Calculated properties

Crystal, Symmetry, System, Functional, Result, experiment
Al5P3BiSb, #160, -, GGA-PBEsol, softest optical mode frequency at q = 0 (negative if unstable) 30.57 1/cm, -
Ba2CN2Br2, #12, "-1.5% biaxial strain in the (001) plane, other dimensions held", r²SCAN+D4, softest optical mode frequency at q = 0 (negative if unstable) 61.56 1/cm; mean high-frequency relative permittivity 3.261; long-wavelength refractive index n∞ averaged over polarisation directions 1.806, -
GaAgTe2O8, #12, -, r²SCAN, softest optical mode frequency at q = 0 (negative if unstable) 57.54 1/cm, -
GaTaO4 (gallium orthotantalate), #109, -, GGA-PBEsol, softest optical mode frequency at q = 0 (negative if unstable) 76.85 1/cm; mean high-frequency relative permittivity 5.190; lattice thermal conductivity (κxx + κyy + κzz)/3 at 300 K 6.710 W/(m K); 300 K lattice thermal conductivity (LTC) transverse to the c axis 6.711 W/(m K); phonon thermal conductivity along the c-axis at 300 K 6.706 W/(m K); lattice thermal conductivity (κxx + κyy + κzz)/3 at 300 K with one isotope per element 6.718 W/(m K), -
wurtzite carborundum, -, +1.5% biaxial strain in the (11-20) plane, GGA-PBEsol, softest optical mode frequency at q = 0 (negative if unstable) 251.7 1/cm; lattice thermal conductivity (κxx + κyy + κzz)/3 at 300 K 387.6 W/(m K); 300 K lattice thermal conductivity (LTC) transverse to the c axis 409.1 W/(m K); phonon thermal conductivity along the c-axis at 300 K 344.6 W/(m K); lattice thermal conductivity (κxx + κyy + κzz)/3 at 300 K with one isotope per element 433.9 W/(m K), "unstrained SiC (4H, P63mc): thermal conductivity = 345 W/(m K) (single crystal, along c, 300 K, semi-insulating); unstrained SiC (6H, P63mc): thermal conductivity = 4.9 W/(cm K) (300 K); unstrained SiC (hexagonal α, P63mc): thermal conductivity = 490 W/(m K) (single crystal, in the basal plane, 298 K)"
ThAg2Cs2S4, #12, -, PET-OMat-S (machine-learned potential), softest optical mode frequency at q = 0 (negative if unstable) 36.96 1/cm, -
BaAuSi3, I4mm, -, MACE-MPA-0 (machine-learned potential), softest optical mode frequency at q = 0 (negative if unstable) 92.26 1/cm, -
PdLaAs, #194, -, HSE, softest optical mode frequency at q = 0 (negative if unstable) 30.70 1/cm, -
Cu2SrSiS3Se, #1, -, HSE, softest optical mode frequency at q = 0 (negative if unstable) 47.80 1/cm, -
LaBa2SbO6, #225, -, HSE, softest optical mode frequency at q = 0 (negative if unstable) -114.6 1/cm, -
Mo3V3Sb2, #155, -, GGA-PBEsol, softest optical mode frequency at q = 0 (negative if unstable) 115.9 1/cm; phonon-induced electrical resistivity parallel to the basal plane at 300 K 27.89 μΩ cm; phonon-limited electrical resistivity ρc at 300 K 28.11 μΩ cm; EPC constant λ 0.470; conduction-electron mean free path at 300 K 4.359 nm, -
Bi2AsN, #123, on the lattice of Y2AsN, HSE, softest optical mode frequency at q = 0 (negative if unstable) -264.2 1/cm, -